With DFT (r2SCAN), we obtain for Pt at the Σ9 (114)[1-10] symmetric tilt grain boundary in bcc Mo (most stable site, one solute atom per 0.84 nm²) a solute-to-nearest-Mo distance for the Pt solute of 2.56 Å, an atoms-in-molecules (AIM) charge of the Pt solute atom of -1.55 e and a Pt solute Voronoi volume of 15.2 Å³.